Simulation summary

compound; space group; functional; remark; excess enthalpy over a mechanical mixture of P6/mmm CaPt3Al2 and P6/mmm CaPd3Al2 [meV per atom]
Ca2Pd5PtAl4; Cmmm; LDA; doubtful: the cell and its end members may not have kept one structure; -4.662
orthorhombic Al4Pt5PdCa2; Cmmm; LDA; -; -3.787
orthorhombic Al4Pt3Pd3Ca2; Cmmm; SevenNet-0 (machine-learned potential); doubtful: the cell and its end members may not have kept one structure; -11.85